Simulation summary

1. rhombohedral LaAlO3 (R-3c), Ag on Al's site, with the pure elements as reservoirs: r²SCAN with HSE06 band edges (remark: not checked against measurements) defect formation enthalpy with the Fermi energy at midgap 10.41 eV, energetically most favorable charge state, Fermi level halfway between VBM and CBM -1 e
2. SiO2 on Si0.75Ge0.25(001) strained to Si, Ge atom (bonded to 3 Si at 2.40 to 2.55 Å; 2.0 Å from the defect's centre; 7.3 Å into the Si0.75Ge0.25 from the interface) at a Ge vacancy (charge 0; 6.3 Å into the Si0.75Ge0.25 from the interface) in a stack: PBEsol ΔSCF on HSE06 geometries (remark: atoms' shifts narrowly missed their lab check; one small model of the interface; the alloy is an ordered stand-in) core-hole screening contribution to the Ge 2p shift with respect to the same atom in the absence of the defect -0.30 eV
3. SiH2Cl2 adsorbed on bare Cu(110), coverage 0.93 per nm², intact: rev-vdW-DF2 (remark: the same calculation in r2SCAN+rVV10 missed its lab check; at best metastable, as a reacted form is lower in r2SCAN+rVV10) binding energy to the surface (negative if bound) -0.87 eV
4. the gas-phase protolysis W(CH3)5F + HF → W(CH3)4F2 + CH4: PBE0-D3(BJ)//ωB97X-D3(BJ) (remark: the same calculation in ωB97M-V missed its lab check on activation energies) H(TS) − H(separated reactants) at 298 K on the singlet (S = 0) surface 15.6 kJ/mol
5. C (carbon) (Fd-3m), carbon interstitial neighboring a carbon interstitial (C(i)–C(i)), C1-symmetric defect with net charge 0: HSE06 at r²SCAN's lattice (remark: the defect has a further local mode, which wasn't calculated) d_min(C–C) at the defect 1.282 Å, 4th-shortest C-C bond length at the defect 1.382 Å
6. adsorbate-free Ta(110), O atom (bonded to 3 Ta of the surface) of reacted NO (split into N (on Ta) and O (on Ta)), adsorbate coverage of 0.81 per nm²: r²SCAN on r²SCAN+rVV10 geometries (remark: other products may be lower) ground-state Bader charge of O -1.24 e, Bader atomic charge q(O) in the core-hole final state, hole charge counted -0.80 e, adsorbate Bader electron gain in the core-hole state (overstates charge transfer) 0.56
7. bare NiO(100), etch step NF3(g) → F (on 1 Ni) + NF2 (on 1 Ni) (NF3 breaking its N-F bond), 1.38 nm² cell: transition-state theory on HSE06-D3(BJ)//r²SCAN+rVV10 (remark: not checked against measurements; a spin crossing wasn't calculated; no Hubbard U) base-10 logarithm of the forward rate per unoccupied site in s⁻¹, from the gas at 1 Torr, 25 °C -8.5, base-10 logarithm of the forward rate per unoccupied site in s⁻¹, from the gas at 1 Torr, 250 °C -4.0, base-10 logarithm of the forward rate per unoccupied site in s⁻¹, from the gas at 1 Torr, 600 °C -1.4, log10(k/s⁻¹) from the adsorbed state at 25 °C -1.3, log10(k/s⁻¹) from the adsorbed state at 250 °C 4.8, log10(k/s⁻¹) from the adsorbed state at 600 °C 8.1
8. reaction Si2H6* → SiH3SiH2* + H* on Ru/Si-terminated CsCl-type RuSi(110) with 6.2 CO per nm² preadsorbed, surface cell area 0.97 nm²: harmonic transition-state theory on RPBE//rev-vdW-DF2 (remark: an adsorbate has partly split; an adsorbed state may be short-lived; it may split as it lands; the saddle has no imaginary mode on a rigid slab; the reactant is unbound in this method, so this means little) log10 of the forward rate coefficient in s⁻¹ at 200 °C 13.0, log10 of the forward rate coefficient in s⁻¹ at 300 °C 13.1, log10 of the forward rate coefficient in s⁻¹ at 400 °C 13.1
9. unbroken Si-O bond near the interface between amorphous SiO2 and β-Ga2O3(-201), 1.7 Å into the amorphous SiO2 from interface 1, total charge 0, reaction: Si-O + H2 → Si-H + H-O: r²SCAN + harmonic transition-state theory (remark: one path at one site in one model; the bonds that change differ from those named; an end point may not be fully relaxed; more than one step, with one saddle converged; only H's modes are counted; no tunnelling; not checked against measurements) kinetic isotope effect on the reverse rate constant, k_H/k_D, at 125 °C 1.6, kinetic isotope effect on the reverse rate constant, k_H/k_D, at 400 °C 1.5
10. β-Si3N4(0001) (NH2: 6.0 nm⁻², NH: 6.0 nm⁻²), band of the Si-N stretch of NH2 bonded to Si (mixed with the motion of the slab's own bonds; the higher in wavenumber of 2 such; 2 modes per cell) at the reacting site after the step N-HfCl(NH2)2* + NH3 → N-Hf(NH2)3* + HCl (earlier: HfCl4 binds at N-H and loses Cl as HCl, then NH3 replaces the grafted group's Cl with NH2, releasing HCl (twice)), cell area 1.5 nm²: r²SCAN+rVV10 (remark: the product may have lower forms) bond length averaged over the stretching bonds 1.719 Å, bond-parallel Cartesian force constant k_∥ between the two bonded atoms 20.7 eV/Å²
11. N-covered InP(110) at a coverage of 2.7 N atoms/nm², starting from the clean surface, 1.47 nm² surface cell: r²SCAN+rVV10 (remark: a rebuilt layer, which a real surface needn't reach; from a provisional projection) mean N-In ICOHP (added N bonded to 2 In and 1 P, with at least one of those over 0.6 Å above it) -3.91 eV, mean N-In bond order ICOBI (added N bonded to 2 In and 1 P, with at least one of those over 0.6 Å above it) 0.58, mean N-P ICOHP (added N bonded to 2 In and 1 P, with at least one of those over 0.6 Å above it) -11.92 eV, mean N-P bond order ICOBI (added N bonded to 2 In and 1 P, with at least one of those over 0.6 Å above it) 1.30
12. (CH3)2NNH2 adsorbed on Ru(0001) precovered with 2.0 CH2CHCHCH2 per nm², 1.02 nm² cell: rev-vdW-DF2 (remark: this method missed its lab check on clean surfaces) ΔE_ads (negative for stable adsorption) -1.20 eV, coverage-induced change in adsorption energy from the clean surface (positive if weaker) 0.61 eV